In3Ga3As4Sb2 (Cm, #8) by PET-MAD-S 1.6+D3(BJ) (machine-learned potential) => Voigt–Reuss–Hill shear modulus 29.59 GPa, Hill-averaged Young's modulus 75.49 GPa, ν_VRH 0.276, Vickers hardness (empirical model) 4.468 GPa, longitudinal sound speed in the polycrystalline material 4.132 km s⁻¹, S-wave velocity of the polycrystalline material 2.300 km s⁻¹
rock-salt germanium(II) sulfide (Fm-3m, #225) by PET-OMat-S (machine-learned potential) => Voigt–Reuss–Hill shear modulus 37.43 GPa, Hill-averaged Young's modulus 93.97 GPa, elastic stiffness constant C11 160.7 GPa, elastic stiffness constant C12 15.66 GPa, elastic stiffness constant C44 23.24 GPa, ν_VRH 0.255